formula	symmetry	theory	energy of formation [eV/atom]
Sc3Ni2	R-3	DFT (r2SCAN)	-0.35